Calculated properties

Formula & Space group & Theory & Density of states N(E) averaged over approximately E$_F$ ± 0.2 eV [states/eV per atom] \\
\hline
tetragonal Au1 Ta8 & I4/mmm & LDA (VWN) & 0.809 \\
tetragonal Hf1 In1 Sb1 & P4/nmm & vdW-DF3-opt2 & 0.350 \\